Calculated properties

Task: estimate the HSE06 on r2SCAN geometries result for an In atom (bonded to 6 O; 2.69 Å from the defect) at interstitial H (charge -1; as a hydroxyl; nearest metals In at 2.6 Å, In at 2.7 Å, In at 2.7 Å, In at 2.9 Å and In at 3.5 Å) in amorphous In2O3 (a-In2O3) (remark: such values missed their lab check, which had only other elements; a learned potential made the glass; it may ionize in a larger cell; metals trap two of the electrons, and in HSE06 such forms are almost never as stable as charge +1; includes a lasting rearrangement of the glass).
Answer: ¹¹⁵In NQCC (C_Q) 219 MHz

Q: What does HSE06 on r2SCAN geometries give for an In atom (bonded to 6 O; 3.79 Å from the defect) at an O vacancy with one H 2.9 Å away (charge -1; as H on metal; the missing O was bonded to 2 In, 1 Ga and 1 Zn; the metals nearest to the vacant site are In at 1.4 Å, Ga at 1.7 Å, In at 2.5 Å, Zn at 2.5 Å and In at 3.6 Å) in amorphous indium gallium zinc oxide with an atomic ratio of In:Ga:Zn = 3:1:1 (remark: such values missed their lab check, which had only other elements; a learned potential made the glass; metals trap two of the electrons, and in HSE06 such forms are almost never as stable as charge +1; the sign means little, as η is near 1)?
A: The ¹¹⁵In NQCC (C_Q) is -105 MHz.